## HfO2/Ge(001) interface with a nearby oxygen vacancy, 0.2 Å into the amorphous HfO2 from interface 2, the lower (001) face of Ge against HfO2, at a site bonded to 2 Ge + 1 Hf
HISS results
remark: one site in one model; shallow levels aren't counted; includes a wider rearrangement of the stack
stable charge state throughout the Ge band gap: 0.00 e

## N_Ge at a Ge dangling-bond site backed by three Ge atoms near the Ge(001)/GeO2 interface, 0.8 Å into the Ge from interface 1
DFT (r2SCAN) results
remark: one site in one model; shallow levels aren't counted
stable charge state throughout the Ge band gap: 0.00 e